First-principles data

Cu2HgSiTe2S2 [C2] by r²SCAN -> elastic constant (C46) 0.8 GPa